Computed values

According to WC, a (110)-oriented slab of GaGe2Bi (t ≈ 8 Å, outermost Bi atoms replaced with Sn) has a work function φ of 4.34 eV.
At the PBEsol level, Tl substituting for Cd (next to 4 Se) in Cd2Zn2Se3Te in Pm (12.5% Tl) shows a computed widest DOS gap near the Fermi level EF of 0.319 eV and a computed energy gap between occupied and unoccupied states of 0.000 eV.
At the r²SCAN level, Fe substituting for Ni in PtPd4Ni4 in I4/mmm (1 in 12) shows a unit-cell parameter a of 8.086 angstrom, a c lattice constant of 3.662 angstrom, an average distance from the dopant site to its 12 nearest neighbors of 2.643 angstrom and a change in average atomic volume of 0.431 %.
At the HSE06 level, a Sn dopant on an In site (14-fold site) in Ca4MgIn3 in R-3m, rhombohedral (sublattice concentration 1/12) shows an average DOS within approximately ±0.4 eV of the Fermi level of 0.366 states/eV per atom.
At the HSE06 level, a H dopant on a N site (site 2 of 2) in CrWN2 in Cm, monoclinic (sublattice concentration 1/16) (remark: doubtful: the cell isn't fully relaxed) shows an average DOS within approximately ±0.4 eV of the Fermi level of 0.092 states/eV per atom, a total magnetization of the cell of 0.000 Bohr magnetons and a maximum atom-resolved spin moment of 3.152 Bohr magnetons.
At the r²SCAN level, Cs2SnCl2At2 in I4/mmm, tetragonal shows a computed E_gap of 1.75 eV.
According to PET-MAD-S 1.6 (machine-learned potential), the (110) surface of HgZnS2 in Pmn21 (10.6 Å film) has a surface energy per unit area of 0.55 J/m².
According to r2SCAN+SOC, the neutral Pd vacancy (site 1 of 2) in ScHfPd6 in P6_3/mmc, hexagonal (calculated in a cell of 32 atoms) has an average DOS within approximately ±0.4 eV of the Fermi level of 0.365 states/eV per atom.
At the MACE-MPA-0 (machine-learned potential) level, ScZrTi2P2 (100) in I4mm, tetragonal (7.3 Å thick) shows a surface energy per unit area of 1.76 J/m².
At the r²SCAN level, elpasolite Rb2NaErF6 shows a maximum atom-resolved spin moment of 2.874 Bohr magnetons.
According to PBEsol, the neutral Co vacancy in Ca3CoMnO6 in R-3c, rhombohedral (44-atom supercell, referenced to the pure elements) has a formation energy of 0.63 eV.
According to MACE-MPA-0+D3(BJ) (machine-learned potential), Mg2Cd3S2Se3 in Cm (remark: without LO-TO splitting) has an ω_max(Γ) of 335 cm^-1.
At the HSE06 level, the neutral P vacancy (next to 2 Al and 2 In) in In2Al3P2As3 in Cm, monoclinic (30-atom supercell, referenced to the pure elements) (remark: doubtful: it includes the strain energy of another functional's geometry) shows a formation energy of 3.74 eV.
According to HISS, CsKCd2Sb2 in P-3m1, trigonal has a computed E_gap of 0.99 eV.
At the r²SCAN level, the (100) surface of Cd2OSe in Pnma (12.0 Å film) shows a surface energy per unit area of 0.50 J/m².
At the MACE-MPA-0 (machine-learned potential) level, Ba5Sr2Au2 in P-3m1, trigonal shows an atomic volume of 52.2 A^3/atom.
At the PBEsol level, MnFe5Co2 (010) in Cmm2, orthorhombic (5.9 Å thick) (remark: doubtful) shows a mean nearest-neighbor separation of 2.384 angstrom, a slab thickness between the outermost nuclei of 4.016 angstrom and a minimum interatomic distance of 2.338 angstrom.
At the r²SCAN level, BaPd8P2 (001) in C2/m, monoclinic (15.0 Å thick) shows an average DOS within approximately ±0.2 eV of the Fermi level of 0.352 states/eV per atom.
According to mBEEF, URh2Ge2 in P4/nmm, tetragonal (remark: not the ground state) has an average DOS within approximately ±0.2 eV of the Fermi level of 0.937 states/eV per atom, a spin polarisation in the vicinity of the Fermi level of 57.14 % and a maximum atom-resolved spin moment of 2.308 Bohr magnetons.
At the r²SCAN level, Sr3ZnIn (010) in Cmcm, orthorhombic (10.8 Å thick) shows a computed E_gap of 0.00 eV.
According to PBEsol, Fe4Co4Ni5 in I4/m has a bulk modulus B0 of 223 GPa.
According to HSE06, a (10-10)-oriented slab of Be3N2 (t ≈ 7 Å, outermost Be atoms replaced with Mn) has a magnetization M of 0.67 Bohr magnetons per atom.
According to r2SCAN+D3(BJ), Mg2SbAsSe6 in R3, rhombohedral has a median photon energy hν for optical transitions of 4.473 eV and a MgSbSe3–MgAsSe3 mixing energy (R-3 endmembers as reference) of 2.277 meV/atom.
At the r²SCAN level, a (100)-oriented slab of Ca2AlF8 (~13 Å thick, indexed on the ordered crystal's axes) shows a work function φ of 7.83 eV.